First-principles data

tetragonal (P42/nmc) ZrO2 with Ce on 12.5% of the cation sites, with the dopants clustered on neighbouring sites, stress-free, Zr28Ce4O64 cell
functional: HSE06 on r²SCAN+rVV10 geometries
remark: not checked against measurements
highest filled level relative to the polar Pca21 phase's (aligned at the anions): -0.16 eV
lowest empty level relative to the polar Pca21 phase's (aligned at the anions): 0.10 eV

the gas-phase dissociative electron attachment e⁻ + TaCl3(OMe) → TaCl2(OMe)⁻ + Cl
functional: r²SCAN-D4//ωB97X-D3(BJ)
remark: not checked against measurements
thermochemical threshold energy at 0 K: 3.71 eV

VSi2 in P6222, V vacancy
functional: r2SCAN
remark: not checked against measurements; a lower path may exist; uses lower magnetic states in which it wasn't relaxed
migration volume (in the basal plane): 9.3 Å³
Vineyard attempt frequency (in the basal plane): 25 THz
magnitude of the saddle's imaginary frequency (in the basal plane): 3.7 THz

oxygen vacancy in low-density amorphous InGaZnO4 (5.24 g/cm³), Fermi energy at E_C, chemical potential set by ½O2
functional: DD-PBE0
remark: a learned potential made the glass; not checked against measurements
standard deviation over sites of the formation energy (charge +2): 0.66 eV
standard deviation over sites of the formation energy (charge 0): 0.44 eV

SiO adsorbed on Ni/Si-terminated NiSi(111)
functional: optB88-vdW//rev-vdW-DF2
remark: the same calculation in rev-vdW-DF2 missed its lab check on binding energies
harmonic free energy of adsorption at 10 Pa (200 °C): -1.63 eV
harmonic free energy of adsorption at 10 Pa (300 °C): -1.37 eV
harmonic free energy of adsorption at 10 Pa (400 °C): -1.11 eV

O-covered Mo(110) (0.50 ML, threefold sites, 2×1), C atom (in C3H7Cl2Si; bonded to 3 H and C) of reacted Si(nPr)Cl3 (split into C3H7Cl2Si (on O) and Cl (on Mo)), adsorbate coverage of 0.89 per nm²
functional: r²SCAN ΔSCF on r²SCAN+rVV10 geometries
remark: not checked against measurements; other products may be lower
core-level C 1s binding-energy shift (relative to C bonded to 3 H and C in gaseous Si(nPr)Cl3, after adding the adsorbate-free surface's work function): -1.17 eV
initial-state part of the C 1s shift (relative to C bonded to 3 H and C in gaseous Si(nPr)Cl3, after adding the adsorbate-free surface's work function): 0.39 eV
final-state (screening) part of the C 1s shift (relative to C bonded to 3 H and C in gaseous Si(nPr)Cl3, after adding the adsorbate-free surface's work function): -1.56 eV

chd adsorbed on Si-terminated Mo3Si(110), chd: 1,3-cyclohexadiene
functional: r²SCAN+rVV10//rev-vdW-DF2
remark: the same calculation in rev-vdW-DF2 missed its lab check
adsorption energy (negative if bound): -1.52 eV
formation energy (against CH4(g) and H2(g)): 5.88 eV

gallium nitride, point defect Ge_{N}, charge 0, spin 1/2, about C1 symmetry, nucleus: Ge with 4 Ga at 2.24 to 2.33 Å, part of the defect and with the most spin
functional: HSE06
quadrupole coupling eQVzz/h of ⁷³Ge: -124 MHz
field-gradient asymmetry η: 0.02
net spin on the atom (in its Voronoi cell): 0.399 electrons
net s spin on the atom (in its PAW sphere): 0.004 electrons
net p spin on the atom (in its PAW sphere): 0.268 electrons
net d spin on the atom (in its PAW sphere): 0.002 electrons

C5H5* → cyclo[CCHCHCHCH]* + H* on Al/Ir-terminated IrAl(110)
functional: r²SCAN+rVV10//rev-vdW-DF2
remark: the same calculation in rev-vdW-DF2 missed its lab check
activation barrier from the adsorbed reactant: 0.91 eV

a-HfO2 with a surface OH coverage of 6.7 per nm², full inhibitor layer of methoxytrimethylsilane (bound by SiMe3(OMe) + H* → SiC3H9* + CH4O), grafting density 2.5 molecules/nm², 1.19 nm² simulation cell
functional: r²SCAN+rVV10
remark: one patch of a glass that a learned potential made
highest occupied level of the slab (relative to vacuum): -5.55 eV
lowest unoccupied level of the slab (relative to vacuum): -1.17 eV

Al2O3, recoiling O atom, corundum structure, bonded to 4 Al, 190-atom cell at 0 K, kicked along [-0.23 1 -0.77 0.51], 55° from pointing at a bonded neighbour, on a line that passes 0.7 Å from the O atom 2.6 Å ahead, one trajectory after a recoil of 39.1 eV
functional: r2SCAN
remark: not checked against measurements
potential energy over the perfect crystal's (at the trajectory's highest frame): 29.41 eV

aqueous cleavage of the Si-C bond of Si(OH)3-CH=CH2 (a cluster model of a low-k film, as made or after a plasma) by HF, 1 M etchant, 3 more waters treated explicitly, associative channel
functional: ωB97M-V/SMD//B3LYP-D4
remark: this method missed its lab check
Gibbs energy of the reactant complex relative to the separated reactants (25 °C): 21.0 kJ/mol
Gibbs energy of the first transition state relative to the separated reactants (Si-F forms and H transfer, 25 °C): 60.6 kJ/mol
Gibbs energy of the intermediate relative to the separated reactants (adduct, 25 °C): 57.4 kJ/mol
Gibbs energy of the second transition state relative to the separated reactants (Si-C breaks and H transfer, 25 °C): 135.8 kJ/mol
Gibbs energy of the product complex relative to the separated reactants (25 °C): -97.9 kJ/mol

clean (100)-oriented TiN surface, tetrakis(dimethylamido)hafnium adsorbed on a full inhibitor layer of butanethiol (bound by BuSH → C4H9S* + ½ H2; 5.6 per nm²), simulation cell cross-section 1.78 nm²
functional: r²SCAN+rVV10
remark: not checked against measurements; its electronic state is in doubt; the reference layer relaxed to a lower form
molecular adsorption energy (negative if bound): -0.55 eV

I atom transfer from adsorbed TiI4 to the Si-terminated C54-TiSi2(111) surface, leaving TiI3*
functional: RPBE//rev-vdW-DF2
remark: the saddle has no imaginary mode on a rigid slab; the saddle is mainly another motion than the bond's breaking
energy of the transition state relative to the gas-phase reactant: 0.22 eV

a-InGaO (In:Ga = 1:2), O atom (bonded to 3 Ga; 2.85 Å from the defect) at an O vacancy (charge +2; the missing O was bonded to 2 In and 2 Ga; nearest metals In at 2.1 Å, Ga at 2.4 Å, Ga at 2.5 Å, In at 2.5 Å and Ga at 3.6 Å)
functional: r2SCAN
remark: such values missed their lab check; a learned potential made the glass
quadrupole coupling C_Q of ¹⁷O: 6.04 MHz
field-gradient asymmetry η: 0.47

reaction InF2(OH)(g) → InF(OH)(g) + F(g)
functional: ωB97M-V//ωB97X-D3(BJ)
remark: not checked against measurements
bond dissociation energy at 0 K: 4.46 eV

Al2O3 on Al0.25Ga0.75N(0001), Al atom (bonded to 5 O at 1.81 to 1.97 Å; 2.1 Å from the defect's centre; 1.8 Å into the amorphous Al2O3 from the interface at the Ga face (0001) of Al0.25Ga0.75N) at an O vacancy (charge 0; 0.8 Å into the amorphous Al2O3 from the interface at the Ga face (0001) of Al0.25Ga0.75N) in a stack
functional: HSE06 ΔSCF
remark: atoms' shifts narrowly missed their lab check; one small model of the interface; the glass has partly ordered; the frozen core made Al's shifts 12% off in test molecules
core-level Al 2p binding-energy shift (relative to the same atom without the defect): 0.30 eV

AlN in P63mc, wurtzite structure, in shear on (0001) along [1-100], other stresses relaxed
functional: HSE06 on r²SCAN geometries
remark: on a coarse k-mesh that may miss the band edges
band gap (at r2SCAN's highest stress): 4.55 eV

reaction AlCl* + H* → Al* + HCl* on Al/Ni-terminated NiAl(110)
functional: harmonic transition-state theory on r²SCAN+rVV10//rev-vdW-DF2
remark: the same calculation in rev-vdW-DF2 missed its lab check on barriers
log10 of the forward rate constant in s⁻¹ (200 °C, per site at unit coverages): -13.7
log10 of the forward rate constant in s⁻¹ (300 °C, per site at unit coverages): -9.0
log10 of the forward rate constant in s⁻¹ (400 °C, per site at unit coverages): -5.7
log10 of the backward rate constant in s⁻¹ (300 °C, per site at unit coverages): 12.5

HCOOH(ads) → CHOH(ads) + O(ads) on the Rh(111) surface
functional: rev-vdW-DF2
remark: this method missed its lab check
activation barrier from the adsorbed reactant: 1.03 eV
energy of the transition state relative to the gas-phase reactant: 0.29 eV

a-SiO2 with a surface OH coverage of 4.1 per nm², Mo(C6H6)2 adsorbed on a full inhibitor layer of bis(dimethylamino)dimethylsilane (bound by SiMe2(NMe2)2 + H* → SiC4H12N* + C2H7N; 2.1 per nm²), less one molecule per cell,, simulation cell cross-section 1.45 nm²
functional: rev-vdW-DF2//r²SCAN+rVV10
remark: not checked against measurements; a structure isn't fully relaxed; one patch of a glass that a learned potential made; the reference layer relaxed to a lower form; the slab has a lower form
molecular adsorption energy (negative if bound): -0.65 eV

the gas-phase dissociative ionization e⁻ + Ru(CO)4 → Ru(CO)3⁺ + CO + 2 e⁻
functional: PBE0-D3(BJ)//ωB97X-D3(BJ)
remark: not checked against measurements
thermochemical threshold energy at 0 K: 9.29 eV

free-standing ZrO2 slab (parent phase: polar orthorhombic Pca21, orientation: (011), cation layers: 12), P_s along c, 1 × (F⁻ adsorbed on the + face, F replacing O on the − face) per cell of area 38 Å²
functional: r²SCAN+rVV10
remark: not checked against measurements
mean bond length of F bound to 2 cations (at the polarization's negative face): 2.21 Å
mean Bader charge of F bound to 2 cations (at the polarization's negative face): -0.79 e
mean bond length of O bound to 2 cations (at the polarization's negative face): 2.03 Å
mean Bader charge of O bound to 2 cations (at the polarization's negative face): -1.27 e
mean bond length of O bound to 3 cations (at the polarization's negative face): 2.13 Å
mean Bader charge of O bound to 3 cations (at the polarization's negative face): -1.32 e

inverse spinel zinc orthostannate in P4122, tetragonal, point defect Au_{Zn}, 4c site, 4-fold coordinated by oxygen, average site–O distance 1.99 Å
functional: DD-RSH-CAM
remark: this method missed its lab check on levels
emission width at 300 K (hole capture at charge -1): 0.59 eV